DFT results

## Ga₂S₂Te (space group I4₁md), Se(Te), 1 out of 6
DFT-PBEsol results
substitutional energy: -0.34 eV

## Mg₂Sc₆C (space group Fm3̄m), B(C), 1 out of 4
SevenNet-0 (machine-learned potential) results
substitutional energy: 0.89 eV

## ScHfPd₆ (space group P4/mmm), Cu(Pd) (next to 8 Pd and 4 Sc), 1 out of 24
PET-OMat-S (machine-learned potential) results
substitutional energy: 0.62 eV

## Sc3Cu2Al7 (space group C2/m), Ge substituting for Al (6-fold site), 1 in 21
DFT-HSE06 results
substitutional energy: 0.23 eV